DFT results

r2SCAN predicts that tetragonal In₅FeTi in P4/mmm has an elastic constant (C11) of 115 GPa, an elastic constant (C12) of 30.2 GPa, an elastic constant (C13) of 57.7 GPa, an elastic constant (C33) of 117 GPa, an elastic constant (C44) of 31.1 GPa and an elastic constant (C66) of 30.4 GPa.